Calculated properties

[ωB97X-D3(BJ)] gas-phase oxidative addition NbCp(CO)3 + HCl → NbHCpCl(CO)3: Hirshfeld charge on the Nb in the first reactant = 0.40 e, Cl-H distance (reacting bond in the second reactant) = 1.28 Å, Cl-H Mayer bond order (reacting bond in the second reactant) = 0.99, Hirshfeld charge on the Cl in the second reactant = -0.13 e
[ωB97X-D3(BJ)] gas-phase oxidative addition NbCp(CO)3 + H2 → NbH2Cp(CO)3: Hirshfeld charge on the Nb in the first reactant = 0.40 e, H-H distance (reacting bond in the second reactant) = 0.76 Å, H-H Mayer bond order (reacting bond in the second reactant) = 1.00